Simulation summary

| Compound | Case | Theory | Remark | Shift of the vacuum level by the adsorbate (relative to the adsorbate-free surface) [eV] |
|---|---|---|---|---|
| hydroxylated hexagonal La2O3(0001), with 10.0 OH per nm² | intact adsorbed MoO2Cl2, coverage 0.83 per nm² | r2SCAN on r2SCAN+rVV10 geometries | one of several forms of this termination; the surface is metastable, as it has a lower form; partly dissociated, with a bond stretched by over 18%; a bond of the surface opens | 1.65 |
| hydroxylated wurtzite ZnO(0001) (5.6 bridging OH/nm²) | adsorbed product of the step OH* + H2O2 → OOH* + H2O, adsorbed at a surface density of 0.92 × 10¹⁴ per cm² | r2SCAN on r2SCAN+rVV10 geometries | the slab has an unscreened polarization field; the product may have lower forms | 0.90 |